{"formula": "Nb1 Ru4 Ti3 (110)", "sg": "No. 123", "case": "4.3 Å film", "xc": "HSE06", "electron work function [eV]": 4.34}